## Au3Sb2 (Ibam), (010) surface, 5.7 Å film
LDA results
electronic density of states near the Fermi level (within about 0.2 eV): 0.671 states/eV per atom

## intermetallic V3Mo4 (I4/mmm)
HSE06 results
electronic density of states near the Fermi level (within about 0.2 eV): 0.489 states/eV per atom

## intermetallic CrIr2Zn (P4/mmm), (1 1 0) surface plane, thickness t = 9.6 Å
LDA results
electronic density of states near the Fermi level (within about 0.2 eV): 0.748 states/eV per atom

## ordered Ta0.5Nb1.5C (Pmn2_1), (1 0 0) surface plane, thickness t = 4.6 Å
r2SCAN results
electronic density of states near the Fermi level (within about 0.2 eV): 0.507 states/eV per atom